Simulation summary

Zr4Co3Si in No. 6
functional: DFT (r2SCAN)
N_4d(EF) of Zr in states/(eV·Zr atom): 0.56
N_3d(EF) of Co in states/(eV·Co atom): 0.47
N_3p(EF) of Si in states/(eV·Si atom): 0.27

Y6Ag2N in P21/c
functional: DFT (r2SCAN)
N_4d(EF) of Y in states/(eV·Y atom): 0.82
N_4d(EF) of Ag in states/(eV·Ag atom): 0.050
N_2p(EF) of N in states/(eV·N atom): 0.051

MoCrNiRh in No. 47
functional: DFT (r2SCAN)
N_4d(EF) of Mo in states/(eV·Mo atom): 0.56
N_3d(EF) of Cr in states/(eV·Cr atom): 0.80
N_3d(EF) of Ni in states/(eV·Ni atom): 0.52
N_4d(EF) of Rh in states/(eV·Rh atom): 0.57

Ta2WGa2 in No. 127
functional: DFT (r2SCAN)
N_5d(EF) of Ta in states/(eV·Ta atom): 0.35
N_5d(EF) of W in states/(eV·W atom): 0.46
N_4s(EF) of Ga in states/(eV·Ga atom): 0.004
N_4p(EF) of Ga in states/(eV·Ga atom): 0.067

SrCuZn2 in No. 166
functional: DFT (r2SCAN)
N_4d(EF) of Sr in states/(eV·Sr atom): 0.75
N_3d(EF) of Cu in states/(eV·Cu atom): 0.082
N_3d(EF) of Zn in states/(eV·Zn atom): 0.009

LaCoRuB2 in No. 119
functional: DFT (r2SCAN)
N_5d(EF) of La in states/(eV·La atom): 0.31
N_4f(EF) of La in states/(eV·La atom): 0.043
N_3d(EF) of Co in states/(eV·Co atom): 0.35
N_4d(EF) of Ru in states/(eV·Ru atom): 0.22
N_2p(EF) of B in states/(eV·B atom): 0.11

Nb6PtC4 in Cmcm
functional: DFT (r2SCAN)
N_4d(EF) of Nb in states/(eV·Nb atom): 0.58
N_5d(EF) of Pt in states/(eV·Pt atom): 0.44
N_2p(EF) of C in states/(eV·C atom): 0.096

ScPt2In in No. 63
functional: DFT (r2SCAN)
N_3d(EF) of Sc in states/(eV·Sc atom): 0.51
N_5d(EF) of Pt in states/(eV·Pt atom): 0.19
N_5s(EF) of In in states/(eV·In atom): 0.094
N_5p(EF) of In in states/(eV·In atom): 0.45

HfZrNi4Al2 in P-6m2
functional: DFT (r2SCAN)
N_5d(EF) of Hf in states/(eV·Hf atom): 0.79
N_4d(EF) of Zr in states/(eV·Zr atom): 0.87
N_3d(EF) of Ni in states/(eV·Ni atom): 0.38
N_3p(EF) of Al in states/(eV·Al atom): 0.72

BaAl2Si2 in No. 139
functional: DFT (r2SCAN)
N_5d(EF) of Ba in states/(eV·Ba atom): 0.14
N_3p(EF) of Al in states/(eV·Al atom): 0.047
N_3p(EF) of Si in states/(eV·Si atom): 0.26

Ti2Ir2Cu2GaAl in No. 115
functional: DFT (r2SCAN)
N_3d(EF) of Ti in states/(eV·Ti atom): 1.51
N_5d(EF) of Ir in states/(eV·Ir atom): 0.59
N_3d(EF) of Cu in states/(eV·Cu atom): 0.37
N_4s(EF) of Ga in states/(eV·Ga atom): 0.041
N_4p(EF) of Ga in states/(eV·Ga atom): 0.55
N_3p(EF) of Al in states/(eV·Al atom): 0.56

TmRhSn in No. 189
functional: DFT (r2SCAN)
N_5d(EF) of Tm in states/(eV·Tm atom): 0.47
N_4d(EF) of Rh in states/(eV·Rh atom): 0.48
N_5s(EF) of Sn in states/(eV·Sn atom): 0.015
N_5p(EF) of Sn in states/(eV·Sn atom): 0.51

V2Zn3 in No. 139
functional: DFT (r2SCAN)
N_3d(EF) of V in states/(eV·V atom): 0.66
N_3d(EF) of Zn in states/(eV·Zn atom): 0.007

Hf2ZnAs in No. 11
functional: DFT (r2SCAN)
N_5d(EF) of Hf in states/(eV·Hf atom): 0.75
N_3d(EF) of Zn in states/(eV·Zn atom): 0.024
N_4s(EF) of As in states/(eV·As atom): 0.008
N_4p(EF) of As in states/(eV·As atom): 0.055

La2CoGa4Sn2 in No. 139
functional: DFT (r2SCAN)
N_5p(EF) of Sn in states/(eV·Sn atom): 0.20

La3Fe in No. 63
functional: DFT (r2SCAN)
N_5d(EF) of La in states/(eV·La atom): 0.81
N_4f(EF) of La in states/(eV·La atom): 0.085
N_3d(EF) of Fe in states/(eV·Fe atom): 0.53

FeTi5N6 in No. 12
functional: DFT (r2SCAN)
N_3d(EF) of Fe in states/(eV·Fe atom): 0.88
N_3d(EF) of Ti in states/(eV·Ti atom): 0.61
N_2p(EF) of N in states/(eV·N atom): 0.10

UPu2F8 in No. 12
functional: r2SCAN+U
N_6d(EF) of U in states/(eV·U atom): 0.056
N_5f(EF) of U in states/(eV·U atom): 0.069
N_6d(EF) of Pu in states/(eV·Pu atom): 0.039
N_5f(EF) of Pu in states/(eV·Pu atom): 4.56
N_2p(EF) of F in states/(eV·F atom): 0.026

BaAu6Si in No. 166
functional: DFT (r2SCAN)
N_5d(EF) of Ba in states/(eV·Ba atom): 0.30
N_5d(EF) of Au in states/(eV·Au atom): 0.084
N_3p(EF) of Si in states/(eV·Si atom): 0.62

Y3Pt5 in Cmmm
functional: DFT (r2SCAN)
N_4d(EF) of Y in states/(eV·Y atom): 0.30
N_5d(EF) of Pt in states/(eV·Pt atom): 0.16

Ca2ScRh4As3 in No. 115
functional: DFT (r2SCAN)
N_3d(EF) of Ca in states/(eV·Ca atom): 0.27
N_3d(EF) of Sc in states/(eV·Sc atom): 0.45
N_4d(EF) of Rh in states/(eV·Rh atom): 0.42
N_4s(EF) of As in states/(eV·As atom): 0.037
N_4p(EF) of As in states/(eV·As atom): 0.33

MgIrGa4 in No. 12
functional: DFT (r2SCAN)
N_5d(EF) of Ir in states/(eV·Ir atom): 0.21
N_4s(EF) of Ga in states/(eV·Ga atom): 0.070
N_4p(EF) of Ga in states/(eV·Ga atom): 0.20

ZrTaMoIr in No. 216
functional: DFT (r2SCAN)
N_4d(EF) of Zr in states/(eV·Zr atom): 0.19
N_5d(EF) of Ta in states/(eV·Ta atom): 0.21
N_4d(EF) of Mo in states/(eV·Mo atom): 0.24
N_5d(EF) of Ir in states/(eV·Ir atom): 0.14

Co3Ir5 in Cmmm
functional: DFT (r2SCAN)
N_3d(EF) of Co in states/(eV·Co atom): 0.83
N_5d(EF) of Ir in states/(eV·Ir atom): 0.81